Relaxed structures from a DFT study of Pd on Ag's site at the 1/2⟨110⟩ edge dislocation in Ag (Fm-3m)

They can include metastable forms and reference structures, such as a clean host or a free molecule. Learned potentials proposed many of the starting structures, and made any amorphous part.

The defect in the dipole's cell (Ag743Pd), relaxed in PBEsol with the first 504 atoms held:
744
Lattice="44.7243 0 0 0.0742 28.0606 2.4825 0 0 9.93" pbc="T T T"
Ag 2.851 1.278 0.74
Ag 17.828 1.309 0.727
Ag 5.831 1.37 0.713
Ag 8.823 1.406 0.7
Ag 11.834 1.407 0.698
Ag 14.84 1.382 0.706
Ag 21.371 8.113 0.733
Ag 35.686 0.871 0.828
Ag 38.652 0.923 0.821
Ag 41.619 1.02 0.801
Ag 44.594 1.149 0.772
Ag 20.813 1.187 0.76
Ag 2.205 8.219 0.763
Ag 18.615 8.267 0.823
Ag 4.942 8.344 0.886
Ag 15.89 8.344 0.969
Ag 7.666 8.354 1.034
Ag 10.408 8.318 1.119
Ag 13.159 8.323 1.093
Ag 7.291 3.689 1.427
Ag 10.323 3.689 1.405
Ag 13.361 3.683 1.412
Ag 16.388 3.652 1.448
Ag 22.384 3.413 1.539
Ag 1.283 3.509 1.516
Ag 19.396 3.549 1.497
Ag 4.277 3.631 1.471
Ag 34.165 10.188 1.512
Ag 36.99 10.206 1.524
Ag 39.812 10.262 1.542
Ag 28.304 3.215 1.581
Ag 31.247 3.175 1.585
Ag 34.188 3.17 1.587
Ag 37.128 3.201 1.586
Ag 25.353 3.294 1.567
Ag 40.073 3.27 1.574
Ag 43.03 3.377 1.551
Ag 42.62 10.367 1.566
Ag 0.684 10.513 1.605
Ag 20.121 10.562 1.635
Ag 39.712 17.345 1.584
Ag 3.462 10.659 1.667
Ag 6.243 10.733 1.748
Ag 17.342 10.686 1.708
Ag 42.49 17.479 1.653
Ag 0.55 17.631 1.697
Ag 3.353 17.748 1.724
Ag 6.171 17.817 1.743
Ag 14.646 17.824 1.748
Ag 9.02 10.729 1.817
Ag 11.79 10.718 1.832
Ag 14.562 10.723 1.789
Ag 8.997 17.844 1.758
Ag 11.822 17.844 1.761
Ag 8.808 5.973 2.09
Ag 11.844 5.965 2.076
Ag 14.892 5.957 2.115
Ag 17.975 5.896 2.209
Ag 5.738 5.956 2.161
Ag 41.464 5.625 2.344
Ag 23.972 5.651 2.331
Ag 44.409 5.737 2.311
Ag 21.005 5.773 2.288
Ag 2.676 5.865 2.253
Ag 29.819 5.511 2.363
Ag 32.726 5.492 2.366
Ag 35.631 5.503 2.367
Ag 38.542 5.545 2.361
Ag 26.904 5.562 2.354
Ag 38.371 12.588 2.378
Ag 41.173 12.672 2.41
Ag 43.964 12.809 2.443
Ag 7.437 27.154 2.445
Ag 10.408 27.176 2.444
Ag 13.383 27.163 2.445
Ag 2.026 12.96 2.481
Ag 4.818 13.067 2.527
Ag 40.976 19.775 2.482
Ag 40.269 26.726 2.541
Ag 43.249 26.849 2.509
Ag 1.503 26.981 2.479
Ag 4.472 27.089 2.455
Ag 16.354 27.112 2.452
Ag 7.614 13.105 2.576
Ag 10.404 13.104 2.605
Ag 13.193 13.098 2.594
Ag 15.985 13.076 2.55
Ag 43.745 19.926 2.555
Ag 1.839 20.052 2.575
Ag 4.688 20.14 2.578
Ag 7.549 20.188 2.581
Ag 10.413 20.203 2.584
Ag 13.275 20.193 2.583
Ag 37.287 26.649 2.564
Ag 1.36 1.215 3.238
Ag 4.34 1.331 3.207
Ag 19.32 1.252 3.226
Ag 7.325 1.394 3.187
Ag 10.328 1.41 3.181
Ag 13.339 1.399 3.183
Ag 16.335 1.353 3.197
Ag 31.307 7.837 3.17
Ag 34.17 7.833 3.171
Ag 25.595 7.933 3.179
Ag 28.447 7.867 3.174
Ag 37.033 7.854 3.174
Ag 39.893 7.911 3.177
Ag 22.768 8.042 3.195
Ag 42.737 8.008 3.181
Ag 0.821 8.142 3.21
Ag 39.749 14.986 3.238
Ag 34.2 0.86 3.31
Ag 37.169 0.891 3.308
Ag 40.134 0.966 3.295
Ag 43.105 1.082 3.269
Ag 19.987 8.192 3.252
Ag 3.578 8.291 3.299
Ag 42.539 15.107 3.282
Ag 0.601 15.26 3.319
Ag 17.251 8.322 3.375
Ag 6.304 8.363 3.445
Ag 3.395 15.386 3.351
Ag 6.198 15.457 3.383
Ag 9.004 15.478 3.409
Ag 11.808 15.476 3.415
Ag 14.612 15.46 3.395
Ag 0.195 22.325 3.434
Ag 3.134 22.431 3.405
Ag 6.052 22.502 3.391
Ag 8.961 22.537 3.387
Ag 11.866 22.54 3.388
Ag 14.774 22.515 3.392
Ag 14.527 8.338 3.522
Ag 41.941 22.197 3.485
Ag 9.034 8.334 3.572
Ag 11.785 8.315 3.603
Ag 38.895 22.092 3.571
Ag 5.781 3.67 3.93
Ag 8.806 3.692 3.894
Ag 11.843 3.686 3.887
Ag 14.876 3.675 3.91
Ag 23.871 3.349 4.037
Ag 41.549 3.32 4.047
Ag 44.516 3.442 4.017
Ag 20.892 3.481 4.002
Ag 2.778 3.575 3.977
Ag 17.894 3.609 3.955
Ag 35.578 10.193 3.999
Ag 38.402 10.228 4.015
Ag 41.218 10.309 4.035
Ag 26.83 3.249 4.058
Ag 29.776 3.19 4.066
Ag 32.718 3.168 4.068
Ag 35.658 3.181 4.069
Ag 38.599 3.23 4.064
Ag 44.016 10.436 4.065
Ag 2.073 10.59 4.115
Ag 41.101 17.405 4.104
Ag 18.733 10.634 4.151
Ag 4.852 10.708 4.189
Ag 15.952 10.715 4.233
Ag 43.88 17.557 4.16
Ag 1.949 17.695 4.195
Ag 4.76 17.789 4.216
Ag 7.584 17.835 4.234
Ag 10.41 17.846 4.244
Ag 13.234 17.837 4.239
Ag 43.327 24.556 4.23
Ag 1.575 24.684 4.197
Ag 4.529 24.784 4.176
Ag 7.472 24.844 4.168
Ag 16.298 24.805 4.175
Ag 10.412 24.866 4.168
Ag 13.353 24.854 4.169
Ag 7.633 10.738 4.27
Ag 10.406 10.721 4.314
Ag 13.175 10.72 4.3
Ag 40.337 24.427 4.273
Ag 16.433 5.937 4.64
Ag 7.278 5.972 4.6
Ag 10.327 5.968 4.559
Ag 13.363 5.963 4.571
Ag 19.499 5.839 4.736
Ag 4.199 5.92 4.693
Ag 28.363 5.532 4.842
Ag 31.273 5.498 4.847
Ag 34.178 5.494 4.849
Ag 37.086 5.52 4.848
Ag 25.441 5.602 4.827
Ag 40.001 5.581 4.837
Ag 22.495 5.708 4.795
Ag 42.932 5.678 4.812
Ag 1.173 5.801 4.769
Ag 36.968 12.568 4.845
Ag 39.773 12.623 4.877
Ag 42.57 12.736 4.909
Ag 0.633 12.886 4.944
Ag 39.609 19.711 4.902
Ag 2.988 27.04 4.948
Ag 5.954 27.127 4.931
Ag 14.869 27.143 4.93
Ag 17.839 27.069 4.942
Ag 8.922 27.17 4.926
Ag 11.896 27.174 4.927
Ag 3.421 13.022 4.986
Ag 17.383 13.045 5.007
Ag 6.216 13.094 5.035
Ag 42.354 19.851 5.01
Ag 38.779 26.68 5.037
Ag 41.759 26.784 5.008
Ag 44.739 26.916 4.976
Ag 9.01 13.107 5.078
Ag 11.798 13.101 5.087
Ag 14.588 13.092 5.058
Ag 0.425 19.994 5.052
Ag 3.261 20.101 5.06
Ag 6.118 20.168 5.062
Ag 8.981 20.199 5.065
Ag 11.844 20.201 5.067
Ag 14.705 20.178 5.064
Ag 44.594 1.149 5.736
Ag 20.813 1.187 5.725
Ag 2.851 1.278 5.705
Ag 17.828 1.309 5.692
Ag 5.831 1.37 5.678
Ag 8.823 1.406 5.665
Ag 11.834 1.407 5.663
Ag 14.84 1.382 5.671
Ag 29.877 7.848 5.654
Ag 32.739 7.832 5.652
Ag 35.602 7.84 5.655
Ag 27.019 7.895 5.659
Ag 38.464 7.878 5.658
Ag 24.177 7.982 5.667
Ag 41.318 7.954 5.66
Ag 21.371 8.113 5.698
Ag 44.147 8.07 5.673
Ag 2.206 8.219 5.728
Ag 38.352 14.95 5.695
Ag 41.145 15.039 5.744
Ag 35.686 0.87 5.793
Ag 38.651 0.923 5.786
Ag 41.619 1.02 5.766
Ag 18.615 8.267 5.788
Ag 43.932 15.184 5.784
Ag 1.997 15.329 5.818
Ag 4.796 15.429 5.849
Ag 4.942 8.344 5.851
Ag 15.89 8.344 5.934
Ag 16.013 15.44 5.86
Ag 7.601 15.472 5.88
Ag 10.407 15.479 5.898
Ag 13.21 15.471 5.89
Ag 43.437 22.262 5.939
Ag 1.668 22.382 5.9
Ag 4.594 22.471 5.879
Ag 7.507 22.523 5.871
Ag 10.414 22.542 5.87
Ag 13.32 22.531 5.872
Ag 7.666 8.354 5.999
Ag 40.428 22.137 6.005
Ag 10.408 8.318 6.084
Ag 13.159 8.323 6.058
Ag 4.277 3.631 6.436
Ag 7.291 3.689 6.392
Ag 10.324 3.689 6.37
Ag 13.361 3.683 6.378
Ag 16.388 3.652 6.413
Ag 28.304 3.215 6.546
Ag 25.353 3.294 6.532
Ag 40.073 3.27 6.54
Ag 22.384 3.413 6.504
Ag 43.03 3.377 6.516
Ag 1.283 3.509 6.481
Ag 19.396 3.549 6.462
Ag 34.165 10.188 6.477
Ag 36.99 10.206 6.489
Ag 39.812 10.262 6.507
Ag 42.62 10.367 6.531
Ag 39.712 17.345 6.549
Ag 31.247 3.175 6.55
Ag 34.188 3.17 6.552
Ag 37.128 3.201 6.55
Ag 0.684 10.512 6.57
Ag 20.121 10.562 6.6
Ag 3.462 10.659 6.632
Ag 42.49 17.479 6.618
Ag 8.942 24.859 6.65
Ag 6.243 10.733 6.713
Ag 17.343 10.687 6.673
Ag 0.55 17.631 6.662
Ag 3.353 17.748 6.689
Ag 6.171 17.817 6.708
Ag 8.997 17.844 6.723
Ag 11.822 17.844 6.725
Ag 14.646 17.824 6.713
Ag 41.834 24.489 6.733
Ag 0.092 24.622 6.695
Ag 3.054 24.738 6.667
Ag 6.001 24.819 6.653
Ag 14.825 24.834 6.654
Ag 11.883 24.864 6.651
Ag 9.02 10.73 6.781
Ag 11.79 10.718 6.797
Ag 14.563 10.723 6.754
Ag 38.835 24.379 6.779
Ag 11.843 5.965 7.041
Ag 5.738 5.956 7.126
Ag 8.807 5.973 7.055
Ag 14.893 5.957 7.08
Ag 2.676 5.865 7.218
Ag 17.974 5.896 7.174
Ag 29.819 5.511 7.328
Ag 32.726 5.492 7.331
Ag 35.631 5.503 7.332
Ag 38.542 5.546 7.326
Ag 26.904 5.562 7.319
Ag 41.464 5.625 7.309
Ag 23.972 5.651 7.296
Ag 44.409 5.737 7.276
Ag 21.005 5.773 7.252
Ag 38.371 12.589 7.343
Ag 41.173 12.673 7.375
Ag 43.964 12.809 7.408
Ag 2.026 12.96 7.446
Ag 40.976 19.775 7.447
Ag 1.503 26.981 7.444
Ag 4.472 27.089 7.42
Ag 16.354 27.112 7.416
Ag 7.437 27.154 7.41
Ag 10.408 27.176 7.409
Ag 13.383 27.163 7.411
Ag 4.818 13.067 7.492
Ag 7.614 13.105 7.541
Ag 15.985 13.076 7.515
Ag 43.745 19.926 7.52
Ag 1.839 20.052 7.54
Ag 4.688 20.14 7.543
Ag 7.549 20.188 7.546
Ag 10.413 20.203 7.549
Ag 13.275 20.193 7.548
Ag 37.287 26.649 7.529
Ag 40.269 26.726 7.506
Ag 43.249 26.849 7.474
Ag 10.404 13.104 7.57
Ag 13.192 13.098 7.559
Ag 10.327 1.41 8.146
Ag 13.339 1.398 8.148
Ag 31.307 7.837 8.135
Ag 34.17 7.833 8.136
Ag 25.595 7.933 8.144
Ag 28.447 7.867 8.139
Ag 37.033 7.854 8.139
Ag 39.893 7.911 8.141
Ag 42.737 8.008 8.146
Ag 43.105 1.082 8.234
Ag 1.36 1.215 8.203
Ag 4.34 1.331 8.172
Ag 19.32 1.252 8.191
Ag 7.325 1.394 8.152
Ag 16.335 1.353 8.162
Ag 22.768 8.043 8.16
Ag 0.821 8.142 8.175
Ag 19.987 8.192 8.217
Ag 39.749 14.986 8.203
Ag 42.539 15.107 8.247
Ag 34.2 0.86 8.275
Ag 37.169 0.891 8.273
Ag 40.134 0.966 8.26
Ag 3.578 8.291 8.264
Ag 17.251 8.322 8.34
Ag 0.601 15.26 8.284
Ag 3.395 15.386 8.316
Ag 6.198 15.457 8.348
Ag 6.304 8.363 8.41
Ag 9.004 15.478 8.374
Ag 11.808 15.476 8.38
Ag 14.612 15.46 8.36
Ag 41.941 22.198 8.45
Ag 0.196 22.325 8.399
Ag 3.134 22.43 8.37
Ag 6.052 22.502 8.356
Ag 8.961 22.537 8.352
Ag 11.866 22.54 8.353
Ag 14.774 22.515 8.357
Ag 9.034 8.333 8.537
Ag 14.527 8.338 8.487
Ag 38.895 22.092 8.536
Ag 11.785 8.315 8.568
Ag 2.778 3.575 8.942
Ag 17.894 3.609 8.92
Ag 5.782 3.67 8.895
Ag 8.805 3.692 8.86
Ag 11.843 3.686 8.852
Ag 14.877 3.675 8.874
Ag 26.83 3.249 9.023
Ag 29.776 3.19 9.031
Ag 32.718 3.168 9.033
Ag 35.658 3.181 9.034
Ag 38.599 3.23 9.029
Ag 23.871 3.349 9.002
Ag 41.55 3.319 9.012
Ag 44.516 3.442 8.982
Ag 20.893 3.481 8.967
Ag 35.578 10.193 8.964
Ag 38.402 10.228 8.98
Ag 41.218 10.309 9
Ag 44.016 10.436 9.03
Ag 2.073 10.59 9.08
Ag 18.732 10.634 9.116
Ag 41.101 17.405 9.068
Ag 43.88 17.557 9.124
Ag 4.529 24.783 9.141
Ag 7.472 24.844 9.133
Ag 16.298 24.805 9.14
Ag 10.413 24.866 9.133
Ag 13.353 24.854 9.134
Ag 4.852 10.708 9.154
Ag 7.633 10.737 9.235
Ag 15.952 10.715 9.198
Ag 1.949 17.695 9.159
Ag 4.761 17.789 9.18
Ag 7.584 17.835 9.198
Ag 10.41 17.847 9.208
Ag 13.234 17.837 9.203
Ag 40.337 24.427 9.238
Ag 43.327 24.556 9.195
Ag 1.575 24.684 9.162
Ag 10.405 10.721 9.279
Ag 13.175 10.721 9.265
Ag 10.328 5.968 9.524
Ag 13.363 5.963 9.535
Ag 16.434 5.937 9.606
Ag 7.278 5.973 9.566
Ag 1.173 5.801 9.734
Ag 19.5 5.839 9.701
Ag 4.199 5.92 9.658
Ag 28.363 5.532 9.807
Ag 31.273 5.498 9.812
Ag 34.178 5.494 9.814
Ag 37.086 5.52 9.813
Ag 25.441 5.602 9.792
Ag 40.001 5.581 9.802
Ag 22.495 5.708 9.76
Ag 42.932 5.678 9.777
Ag 36.968 12.568 9.81
Ag 39.773 12.623 9.842
Ag 42.57 12.736 9.874
Ag 0.633 12.886 9.909
Ag 39.609 19.711 9.866
Ag 44.739 26.916 9.94
Ag 2.988 27.04 9.912
Ag 5.954 27.127 9.895
Ag 14.869 27.143 9.894
Ag 17.839 27.069 9.906
Ag 8.921 27.17 9.89
Ag 11.896 27.174 9.892
Ag 3.421 13.022 9.951
Ag 17.383 13.045 9.972
Ag 6.216 13.094 10
Ag 9.01 13.106 10.043
Ag 14.588 13.092 10.023
Ag 42.354 19.851 9.974
Ag 0.425 19.994 10.016
Ag 3.261 20.101 10.024
Ag 6.118 20.168 10.026
Ag 8.981 20.199 10.029
Ag 11.844 20.201 10.031
Ag 14.705 20.178 10.028
Ag 38.779 26.68 10.001
Ag 41.759 26.784 9.972
Ag 11.798 13.101 10.052
Ag 29.877 7.848 10.619
Ag 32.739 7.832 10.617
Ag 35.602 7.84 10.62
Ag 27.019 7.895 10.624
Ag 38.464 7.878 10.623
Ag 24.177 7.982 10.632
Ag 41.318 7.954 10.625
Ag 44.147 8.07 10.638
Ag 38.352 14.95 10.66
Ag 41.145 15.039 10.708
Ag 43.932 15.184 10.748
Ag 1.997 15.329 10.782
Ag 4.796 15.429 10.813
Ag 16.014 15.439 10.824
Ag 7.601 15.472 10.844
Ag 4.595 22.471 10.843
Ag 7.507 22.523 10.835
Ag 10.414 22.542 10.834
Ag 13.32 22.531 10.836
Ag 10.406 15.479 10.862
Ag 13.21 15.471 10.854
Ag 43.437 22.262 10.903
Ag 1.668 22.382 10.864
Ag 40.428 22.137 10.969
Ag 3.054 24.739 11.631
Ag 6.002 24.819 11.617
Ag 14.825 24.834 11.618
Ag 8.943 24.859 11.614
Ag 11.883 24.864 11.615
Ag 38.835 24.379 11.743
Ag 41.834 24.489 11.697
Ag 0.092 24.622 11.659
Ag 26.768 0.942 0.817
Ag 29.738 0.879 0.826
Ag 32.712 0.857 0.827
Ag 23.795 1.051 0.793
Ag 28.517 10.222 1.529
Ag 31.34 10.193 1.513
Ag 25.702 10.29 1.553
Ag 22.903 10.408 1.585
Ag 25.84 17.388 1.588
Ag 23.059 17.519 1.655
Ag 20.272 17.666 1.698
Ag 17.466 17.769 1.727
Ag 32.766 19.719 2.148
Ag 30.014 19.703 2.212
Ag 35.518 19.691 2.204
Ag 32.761 12.556 2.338
Ag 35.566 12.558 2.349
Ag 38.246 19.675 2.344
Ag 27.154 12.615 2.385
Ag 29.958 12.57 2.352
Ag 24.356 12.71 2.421
Pd 27.307 19.679 2.352
Ag 21.568 12.854 2.458
Ag 18.78 12.996 2.5
Ag 24.594 19.811 2.483
Ag 25.292 26.75 2.536
Ag 22.306 26.884 2.501
Ag 19.326 27.015 2.47
Ag 21.815 19.961 2.552
Ag 18.989 20.079 2.573
Ag 16.137 20.155 2.579
Ag 31.274 26.627 2.571
Ag 34.287 26.624 2.572
Ag 28.275 26.661 2.562
Ag 31.374 14.934 3.153
Ag 34.162 14.929 3.153
Ag 36.954 14.932 3.188
Ag 25.788 15.019 3.242
Ag 28.583 14.953 3.19
Ag 28.252 0.905 3.306
Ag 31.224 0.864 3.309
Ag 25.283 0.992 3.289
Ag 22.305 1.117 3.259
Ag 22.999 15.147 3.287
Ag 20.211 15.298 3.325
Ag 17.415 15.407 3.36
Ag 20.63 22.357 3.428
Ag 17.692 22.454 3.402
Ag 23.608 22.229 3.477
Ag 26.656 22.09 3.551
Ag 29.731 22.071 3.651
Ag 32.776 22.068 3.678
Ag 35.817 22.06 3.654
Ag 32.772 17.316 3.92
Ag 35.542 17.3 3.949
Ag 29.928 10.204 4.002
Ag 32.752 10.188 3.993
Ag 24.3 10.342 4.049
Ag 27.108 10.25 4.022
Ag 27.225 17.344 4.017
Ag 30.003 17.31 3.951
Ag 38.321 17.309 4.024
Ag 21.511 10.483 4.09
Ag 24.445 17.439 4.104
Ag 21.666 17.595 4.161
Ag 18.871 17.723 4.196
Ag 16.057 17.802 4.22
Ag 22.226 24.589 4.221
Ag 19.253 24.715 4.191
Ag 31.256 24.346 4.345
Ag 34.297 24.343 4.346
Ag 25.224 24.446 4.266
Ag 28.223 24.362 4.316
Ag 37.328 24.351 4.318
Ag 31.394 19.716 4.646
Ag 34.147 19.711 4.644
Ag 28.66 19.693 4.74
Ag 31.36 12.56 4.825
Ag 34.163 12.555 4.823
Ag 36.884 19.673 4.751
Ag 28.556 12.585 4.85
Ag 25.754 12.653 4.886
Ag 22.961 12.777 4.922
Ag 25.952 19.734 4.894
Ag 20.174 12.93 4.961
Ag 23.205 19.885 5.009
Ag 20.404 20.025 5.048
Ag 26.782 26.7 5.034
Ag 23.8 26.814 4.999
Ag 20.815 26.951 4.967
Ag 17.564 20.122 5.059
Ag 29.771 26.64 5.051
Ag 32.781 26.623 5.055
Ag 35.79 26.631 5.052
Ag 32.768 14.931 5.63
Ag 35.557 14.927 5.649
Ag 29.98 14.938 5.65
Ag 27.185 14.978 5.694
Ag 24.392 15.074 5.748
Ag 26.768 0.943 5.782
Ag 29.738 0.88 5.791
Ag 32.712 0.857 5.792
Ag 23.795 1.052 5.758
Ag 21.606 15.224 5.79
Ag 18.814 15.36 5.825
Ag 22.114 22.295 5.93
Ag 19.158 22.41 5.895
Ag 16.232 22.488 5.878
Ag 25.125 22.162 5.996
Ag 28.195 22.081 6.097
Ag 37.353 22.066 6.101
Ag 31.257 22.069 6.156
Ag 34.293 22.064 6.156
Ag 31.387 17.315 6.41
Ag 34.156 17.309 6.41
Ag 28.517 10.221 6.494
Ag 31.34 10.193 6.478
Ag 25.702 10.289 6.518
Ag 28.613 17.315 6.462
Ag 36.931 17.296 6.466
Ag 25.833 17.375 6.547
Ag 22.903 10.408 6.55
Ag 23.057 17.516 6.619
Ag 20.27 17.665 6.663
Ag 17.465 17.769 6.691
Ag 23.721 24.519 6.723
Ag 20.737 24.656 6.687
Ag 17.773 24.765 6.663
Ag 32.778 24.346 6.832
Ag 35.815 24.342 6.818
Ag 26.72 24.4 6.777
Ag 29.739 24.35 6.818
Ag 32.771 19.719 7.112
Ag 30.023 19.701 7.17
Ag 35.519 19.691 7.17
Ag 27.154 12.613 7.349
Ag 29.958 12.57 7.317
Ag 32.761 12.556 7.303
Ag 35.565 12.558 7.315
Ag 27.305 19.696 7.317
Ag 38.246 19.675 7.309
Ag 24.356 12.709 7.386
Ag 21.568 12.854 7.423
Ag 19.326 27.015 7.435
Ag 18.78 12.997 7.465
Ag 24.582 19.808 7.452
Ag 21.809 19.961 7.518
Ag 18.987 20.079 7.538
Ag 16.136 20.155 7.544
Ag 31.275 26.628 7.537
Ag 34.288 26.625 7.537
Ag 28.275 26.663 7.529
Ag 25.29 26.753 7.501
Ag 22.307 26.884 7.465
Ag 31.374 14.934 8.119
Ag 34.161 14.929 8.118
Ag 22.304 1.118 8.225
Ag 28.582 14.95 8.154
Ag 36.954 14.933 8.153
Ag 25.788 15.015 8.206
Ag 28.253 0.905 8.271
Ag 31.225 0.864 8.274
Ag 25.283 0.991 8.254
Ag 23 15.147 8.253
Ag 20.212 15.299 8.29
Ag 17.416 15.407 8.325
Ag 23.607 22.232 8.441
Ag 20.63 22.357 8.393
Ag 17.692 22.454 8.367
Ag 26.648 22.114 8.529
Ag 29.727 22.066 8.621
Ag 32.775 22.067 8.644
Ag 35.817 22.06 8.618
Ag 29.999 17.311 8.914
Ag 32.77 17.316 8.885
Ag 35.542 17.3 8.914
Ag 29.928 10.204 8.967
Ag 32.752 10.189 8.958
Ag 24.3 10.343 9.015
Ag 27.108 10.25 8.987
Ag 27.223 17.332 8.989
Ag 38.321 17.309 8.99
Ag 21.511 10.484 9.055
Ag 24.447 17.441 9.071
Ag 21.668 17.596 9.126
Ag 18.871 17.724 9.161
Ag 16.057 17.802 9.185
Ag 25.216 24.456 9.233
Ag 22.224 24.591 9.186
Ag 19.252 24.715 9.156
Ag 31.257 24.345 9.311
Ag 34.298 24.342 9.311
Ag 28.227 24.36 9.286
Ag 37.328 24.351 9.283
Ag 31.394 19.715 9.61
Ag 34.147 19.71 9.61
Ag 28.659 19.681 9.735
Ag 36.884 19.673 9.716
Ag 28.556 12.586 9.815
Ag 31.359 12.562 9.79
Ag 34.163 12.555 9.788
Ag 25.754 12.654 9.851
Ag 22.962 12.78 9.888
Ag 20.175 12.93 9.926
Ag 25.951 19.741 9.887
Ag 20.815 26.952 9.931
Ag 23.203 19.889 9.975
Ag 20.404 20.026 10.014
Ag 17.564 20.122 10.024
Ag 29.772 26.64 10.016
Ag 32.781 26.623 10.02
Ag 35.79 26.631 10.017
Ag 26.782 26.699 9.999
Ag 23.797 26.817 9.966
Ag 29.976 14.944 10.617
Ag 32.767 14.933 10.596
Ag 35.557 14.928 10.614
Ag 27.185 14.977 10.663
Ag 24.396 15.082 10.715
Ag 21.607 15.226 10.755
Ag 18.815 15.36 10.79
Ag 16.232 22.489 10.843
Ag 22.111 22.298 10.897
Ag 19.158 22.411 10.86
Ag 25.119 22.168 10.963
Ag 28.176 22.059 11.071
Ag 31.255 22.067 11.12
Ag 34.293 22.063 11.12
Ag 37.353 22.067 11.066
Ag 28.608 17.324 11.436
Ag 31.383 17.318 11.376
Ag 34.154 17.31 11.374
Ag 36.93 17.297 11.431
Ag 17.773 24.765 11.629
Ag 26.721 24.395 11.74
Ag 23.718 24.521 11.691
Ag 20.735 24.657 11.652
Ag 29.736 24.345 11.779
Ag 32.777 24.344 11.797
Ag 35.815 24.342 11.783
